DFT results

crystal; system; method; remark; result
α-cristobalite SiO₂(101) with 4.9 single Si-OH groups per nm²; reaction O-H* + Sn(tBu)(NMe2)3 → O-Sn(tBu)(NMe2)2* + HNMe2 (first ligand exchange), 1.63 nm² slab cell; RPBE//r²SCAN+rVV10; not checked against measurements; "adsorption energy before reaction (negative if bound) -0.02 eV; reaction energy (from the separated reactants to the separated products) -0.65 eV; reaction energy (from the separated reactants to the separated products, at the best site found) -0.60 eV; reaction energy (from the separated reactants to the adsorbed products, before desorption) 0.05 eV; desorption energy of the gaseous product -0.71 eV"
Si₀.₅Ge₀.₅(100)(2×1) with one H per dimer atom; etch step Cl2(g) → Cl (on a further Ge) + Cl (on a further Si), with the surface's Si-Ge parted (the first reaction of Cl2 near the Si-Ge dimer bond of (*Ge)2(*GeH)SiH), Ge site with initial d(Ge–H) = 1.54 Å and d(Ge–Si) = 2.40, 2.41, 2.44 Å, 1.22 nm² supercell; r²SCAN+rVV10; "not checked against measurements; one random arrangement of the alloy"; "adsorption energy before reaction (negative if bound) -0.25 eV; reaction energy (from the separated reactants to the product) -3.28 eV"
Si(111) with a single hydrogen atom chemisorbed on each first-layer silicon atom; etch step (*Si)GeF3 + H2O(g) → *SiH + GeF3(OH)(g) (H2O breaking the last Ge-Si back bond), periodic slab with a lateral area of 1.15 nm²; HSE06-D3(BJ)//r²SCAN+rVV10; not checked against measurements; "adsorption energy before reaction (negative if bound) -0.25 eV; reaction energy (from the separated reactants to the separated products) 0.66 eV; reaction energy (from the separated reactants to the adsorbed products, before desorption) 0.35 eV; desorption energy of the gaseous product 0.31 eV"
(0001)-oriented 4H-SiC whose topmost Si atoms each carry one OH; etch step (*C)3Si(OH) + HCl(g) → (*C)3SiCl + H2O(g) (HCl replacing OH), periodic slab with a lateral area of 0.98 nm²; HSE06-D3(BJ)//r²SCAN+rVV10; "not checked against measurements; on the hexagonally stacked one of this polytype's two terraces"; "adsorption energy before reaction (negative if bound) -0.33 eV; reaction energy (from the separated reactants to the separated products) 0.30 eV; reaction energy (from the separated reactants to the adsorbed products, before desorption) -0.15 eV; desorption energy of the gaseous product 0.44 eV"
Ge(111):H; "reaction Si3H8(g) + H* → SiH3* + Si2H6(g) (exchange with a surface group; the two bonds swap partners) at a surface Ge atom, 1.25 nm² slab cell"; r²SCAN+rVV10; not checked against measurements; "adsorption energy before reaction (negative if bound) -0.29 eV; reaction energy (from the separated reactants to the separated products) -0.34 eV; reaction energy (from the separated reactants to the adsorbed products, before desorption) -0.57 eV; desorption energy of the gaseous product 0.22 eV"